Within HSE, YBiCl6 (P21/m) is found to have a calculated least direct gap of 4.30 eV.

Within r²SCAN, monoclinic YbMgC₃ (C2/m, no. 12) is found to have a volume of 13.5 Å³ per atom.

Within GGA-PBE, full-Heusler Pd₂TiSn is found to have a density of 9.31 g/cm³, an energy above competing phases of 1 meV/atom, a cohesive energy of 4.56 eV/atom and a states at Fermi level of 0.63 per eV per atom.

orthorhombic CePdSn (Pnma, no. 62) was studied in r²SCAN, where its bulk modulus equals 82 GPa.

Within r²SCAN, orthorhombic Mn₃FeSnAs (Pmm2, no. 25) is found to have a magnetic moment of 0.96 μB per atom.

orthorhombic As₂SeS₂ (Cmc2₁, no. 36) was studied in r2SCAN+rVV10, where its calculated band gap of a free layer equals 2.79 eV.

orthorhombic K₂NaGaAs₂ (Ibam, no. 72) was studied in r²SCAN, where its formation energy equals -0.65 eV per atom.

Within r2SCAN+rVV10, hexagonal Cr₂CCl₂ (P6₃/mmc, no. 194) is found to have a calculated least direct gap of 1.59 eV.

Within HSE, dolomite calcium magnesium dicarbonate (R-3, no. 148) is found to have a calculated band gap of 7.23 eV.

Within r²SCAN, zircon-type lutetium orthophosphate (I4₁/amd, no. 141) is found to have an electronic permittivity by r2SCAN of 3.17.

Within r²SCAN, monoclinic Ra₃CuBeO₅ (P2₁/m, no. 11) (remark: the magnetic order is undecided) is found to have a magnetic moment of 0.10 μB per atom.

Within r2SCAN+D4, HgHCl (P4/nmm) is found to have a formation energy of -0.37 eV per atom.